Computed values

PET-OMAD-S (machine-learned potential) gives Ga₂AlNP₂ (I-4m2, tetragonal) (remark: without LO-TO splitting) a highest optical phonon frequency at Γ of 508 cm^-1. HSE06 hybrid DFT gives ordered SnSe₁.₇₅S₀.₂₅ (R3m, rhombohedral) a CBM effective mass of 0.34 m_0. HSE06 hybrid DFT predicts that Sc2ZrN3 (I4/mmm) (remark: without LO-TO splitting) has a highest optical phonon frequency at Γ of 590 cm^-1. DFT (PBEsol) predicts that VNi₂Si₂ (P4/mbm, tetragonal) has a volume per atom of 11.4 Å^3/atom. TM predicts that RbKNb2O6 (I4mm) (remark: doubtful) has a harmonic mean of the directional hole effective masses of 1.500 m_0. DFT (PBEsol) gives B₂PSb (R3m, rhombohedral) (remark: without LO-TO splitting) a highest optical phonon frequency at Γ of 777 cm^-1. rVV10 gives TaSnSSe₃ (P3m1, trigonal) ([11-20], [1-100] shear strain component = +1.5%) (remark: without LO-TO splitting) a highest optical phonon frequency at Γ of 302 cm^-1. r2SCAN meta-GGA gives Cd₄Hg₂S₃TeSe₂ (Cm, monoclinic) ((001) in-plane biaxial strain of -1.2%) a softest optical mode frequency at q = 0 (negative if unstable) of 20.33 cm^-1. r2SCAN+rVV10 gives ordered PdSnSe₂.₅S₀.₅ (Cm, monoclinic) a harmonic mean of the directional hole effective masses of 1.300 m_0, a highest zone-center phonon frequency of the computed cell of 344.5 cm^-1 and a mixing energy relative to PdSnSe₃ and PdSnS₃ in the C2/m structure of -2.578 meV/atom. r2SCAN meta-GGA gives ZrPdGeSi (Pmn21) a DOS within ~0.2 eV of E_F of 0.240 states/eV per atom. MACE-MPA-0+D3(BJ) (machine-learned potential) gives LaGeNO₂ (Imma, orthorhombic) (remark: without LO-TO splitting) a highest optical phonon frequency at Γ of 737 cm^-1. DFT-LDA predicts that HfCu₂ (P6/mmm, hexagonal) ((0001) in-plane biaxial strain of +2.25%) has a DOS within ~0.2 eV of E_F of 0.546 states/eV per atom, an average Fermi velocity of 4.740 10⁵ m/s and a mean in-plane stress (negative in compression) of 5.907 GPa. optB88-vdW gives NaTlCdSe2 (C2/m) an E_form of -0.77 eV per atom. DFT (PBEsol) gives indium monochloride (Cmcm, orthorhombic) (+1.5% biaxial strain in (001), no Poisson relaxation) a softest optical mode frequency at q = 0 (negative if unstable) of 23.08 cm^-1. HSE06 hybrid DFT gives tungsten(IV) oxide (Fm-3m, cubic) (+1% biaxial strain in (001), no Poisson relaxation) a DOS within ~0.2 eV of E_F of 0.626 states/eV per atom, an average Fermi velocity of 2.066 10⁵ m/s, a strain-induced change in total energy of -19.68 meV/atom and a mean in-plane stress (negative in compression) of -1.799 GPa. PET-OMat-S (machine-learned potential) predicts that ScZrRuCo (P4mm) has an E_form of -0.50 eV per atom.